DFT results

TiV8Mo3 [P3m1], Nb substituting for V (site 1 of 4), 1 in 24; BEEF-vdW; N(E) within ~0.4 eV of E_F 0.871 states/eV per atom
CuHf2Bi3 [P-4m2], Sb substituting for Bi (8-fold site), 1 in 12; r2SCAN meta-GGA; N(E) within ~0.4 eV of E_F 0.530 states/eV per atom